First-principles data

EuB6 in Pm-3m, #221 was studied in optB88-vdW, where its spin moment per Eu atom equals 6.68 μ_B.